Within hybrid DFT (HSE06), Tl4CdHgSi2Se8 (P-42m) (on the lattice of Tl4CdHgSi2Te8) is found to have a calculated bandgap energy of 1.69 eV.
Within DFT (r2SCAN), monoclinic LaYTa₂O₈ (#3) is found to have a V/N of 13.1 Å3/atom.
tetragonal ThCuPO (#129) (+2% biaxial (110) strain at constant perpendicular cell length) was studied in MACE-MPA-0 (machine-learned potential), where its strain energy per atom equals 11.36 meV per atom and its average in-plane stress (tensile positive) equals 5.586 GPa.
Sr4Mg4SnPb3 (Pm) was studied in PET-OMAD-S (machine-learned potential), where its lowest zone-center optical phonon frequency (negative if imaginary) equals 46.44 1/cm.